Computed values

| formula | symmetry | system | observed | method | remark | static dielectric constant ε_0 |
|---|---|---|---|---|---|---|
| orthorhombic NaCaClBr2 | Cmcm, no. 63 | - | - | PBEsol | - | 11 |
| monoclinic CsHF | C2/m, no. 12 | at p = 1.5 GPa | - | PBEsol | - | 6 |
| Sr2AlVO6 | Fm-3m | - | - | N12 | doubtful | 43 |
| CsHO | Cmc21 | - | - | PBEsol | - | 12 |
| monoclinic SrHfNbVO8 | Cm, no. 8 | - | - | PBEsol | - | 12 |
| Na3BaCa2P2Sb | Amm2 | - | - | r2SCAN+D4 | doubtful | 23 |
| tetragonal ordered AlAs0.5Sb0.5 | P-4m2, no. 115 | - | - | PBEsol | doubtful | 13 |
| tetragonal AcAgOSe | P4/nmm, no. 129 | biaxial ε_∥ = +1%, (110) plane | - | r2SCAN+D3(BJ) | - | 19 |
| cubic Ca3PBr3 | Pm-3m, no. 221 | -1% axial strain in the [001] direction | - | r2SCAN | - | 10 |
| tetragonal Sr4SbPBr2 | I-4m2, no. 119 | - | - | PBEsol | doubtful | 15 |
| rhombohedral barium hexafluorohafnate | R-3m, no. 166 | - | - | r2SCAN | - | 11 |
| orthorhombic CaCdSn2O6 | Imm2, no. 44 | - | - | r2SCAN+D3(BJ) | - | 26 |
| tetragonal MgAg2SiS4 | I-42m, no. 121 | in the MgAg2GeS4 lattice | - | PBEsol | - | 9 |
| rhombohedral strontium carbonate | R3m, no. 160 | uniaxial [1-100] strain of +2%, laterally clamped | unstrained SrCO3 (strontianite): static permittivity 8.85 (at 167 kHz) | PBEsol | - | 9 |
| tetragonal BeZnSi2P4 | I-4, no. 82 | - | - | PBEsol | doubtful | 12 |
| KYSTe | R3m | - | - | PBEsol | - | 13 |
| monoclinic ordered Ba0.5Sr0.25Ca0.25S | P2/m, no. 10 | - | - | PBEsol | - | 14 |
| rhombohedral LaAlGa2O6 | R-3, no. 148 | - | - | r2SCAN+D3(BJ)-ATM | - | 15 |
| orthorhombic strontium orthogermanate | Fddd, no. 70 | - | - | r2SCAN+D3(BJ)-ATM | - | 8 |
| Al5P2As2Sb | I-4m2 | - | - | PBEsol | doubtful | 12 |
| rhombohedral ZnIn2SiO6 | R3, no. 146 | - | - | PBEsol | - | 16 |
| triclinic K4H4TeS3 | P1, no. 1 | - | - | PBEsol | doubtful | 8 |
| trigonal Cs2CoS2F | P-3m1, no. 164 | +2.25% axial strain in the [0001] direction | - | PBEsol | doubtful | 14 |
| monoclinic BeZn2STeSe | C2, no. 5 | - | - | PBEsol | - | 10 |